Computed values

gas-phase reaction HfCl3(NiPr2) → HfCl3(NHiPr) + propene by PBE0-D3(BJ) (remark: not checked against measurements) -> activation enthalpy at 298 K (one step) 272.4 kJ/mol, activation entropy at 298 K and 1 bar (one step) 18 J/(mol K)